compound  system  functional  remark  result
orthorhombic YF$_3$(101)/monoclinic GeS$_2$(001)  -  r2SCAN+rVV10 with HSE06 band edges  -  valence offset (film less substrate) -3.57 eV; conduction offset (film less substrate) 3.28 eV
(212)-oriented NiSi contact on (001)-oriented silicon, with phosphorus substituted for silicon at the interface  areal density 1.69 × 10¹⁴ cm⁻²  r2SCAN  a nearly equal site gives another shift; the contact is strongly strained; the reference site may not be converged; an idealized interface; this method failed its lab check  segregation energy (from the interior of Si) -0.76 eV; segregation energy (from the interior of NiSi) -0.61 eV; partition energy (inside NiSi less inside Si) -0.15 eV
cubic InSb(110)/orthorhombic BaZnOS(110) junction  -  r2SCAN+rVV10  -  work of separation 0.87 J/m²; shortest distance across 2.20 Å; interface dipole 0.55 eV
hexagonal BaAgSb(11-20)/orthorhombic Sr$_3$P$_4$(100) junction  -  r2SCAN+rVV10  -  shortest distance across 2.45 Å
orthorhombic CoAsS(120)/hexagonal AgCoO$_2$(10-10) junction  -  r2SCAN+rVV10  -  work of separation 1.26 J/m²; shortest distance across 1.75 Å; interface dipole -0.34 eV
monoclinic Nb$_2$Se(001)/InSe(0001) [P-6m2] junction  -  r2SCAN+rVV10  -  shortest distance across 2.94 Å; interface dipole -0.57 eV
C-type Dy$_2$O$_3$(110)/rock-salt MgO(100) junction  -  r2SCAN+rVV10  -  work of separation 0.97 J/m²; shortest distance across 2.10 Å; interface dipole -0.32 eV
orthorhombic Ni$_2$Ge(001)/trigonal GeO$_2$(10-10) junction  -  r2SCAN+rVV10  -  shortest distance across 1.89 Å; interface dipole -2.91 eV